At the HSE06 level, a H interstitial complexed with Cl on the S site in 2H-tungsten(IV) sulfide (2H polytype, at the measured lattice, charge 0, Cs symmetry) shows a d(H–W) at the defect of 1.615 Å.